CrMn2B6 (Immm)
functional: r2SCAN meta-GGA
shear modulus: 246 GPa
Young modulus: 591 GPa
Poisson's ratio σ: 0.20
calculated density: 5.70 g/cc
bulk modulus: 326 GPa
universal anisotropy index A^U: 0.20

SrIn2Bi2 (Cmcm)
functional: r²SCAN+rVV10
avg. Bader charge (Sr): 1.35 e
avg. Bader charge (In): 0.06 e
avg. Bader charge (Bi): -0.73 e

Li2PdBr5 (Cmcm)
functional: r²SCAN+rVV10
EFG tensor eigenvalue V_zz for Li: -0.08 ×10²¹ V/m²
(V_xx − V_yy)/V_zz at the Li site: 0.91
magnitude of C_Q(Li): 0.077 MHz
highest Li NQR frequency: 0.044 MHz

VOCl (Pmmn)
functional: GW (G0W0@r²SCAN)
calculated VBM–CBM gap: 2.19 eV
experiment: band gap 2.1 eV

Mg3Si2 (C2/c)
functional: r2SCAN meta-GGA
mean imaginary dielectric constant ε₂ due to interband transitions at wavelengths of 800 to 2500 nm: 19

CaLaTe2 (P4/mmm)
functional: r²SCAN+rVV10
position of the reflectivity dip: 600 nm
reflectivity at the dip wavelength: 9 %

ScPu2Cl6 (C2/m)
functional: r²SCAN+rVV10
d_NN(Sc–Cl): 2.51 angstrom
d_NN(Pu–Cl): 2.80 angstrom

Sr2Pt8Ge (Amm2)
functional: r2SCAN meta-GGA
Sr 4d projected DOS at the Fermi level (states/eV per Sr atom): 0.13
Pt 5d projected DOS at the Fermi level (states/eV per Pt atom): 0.49
Ge 4s projected DOS at the Fermi level (states/eV per Ge atom): 0.033
Ge 4p projected DOS at the Fermi level (states/eV per Ge atom): 0.27